Within r2SCAN, polar o-ZrO2 with 3.12% of the cations replaced by Ba and 1.56% of the O sites left vacant as compensation (film orientation (001), biaxial strain -2%, one Zr31BaO63 SQS, switching path: uniform, via Pbcm, oxygen through the cation planes) (remark: not checked against measurements) is found to have a polarization switching barrier of 119.9 meV per formula unit, a ΔE between final and initial polarization states, E_final − E_initial, with dopants kept on their original sites of -0.1 meV per formula unit and a ½ΔP on switching, c-axis component of 62.1 μC cm⁻².